formula & space group & method & remark & TaNb₂W₈–TaNb₂Mo₈ mixing energy (C2/m endmembers as reference) [meV/atom] \\
\hline
TaNb₂Mo₂W₆ intermetallic & Cm & HSE & doubtful: it includes the strain energy of another functional's geometry & -5.219 \\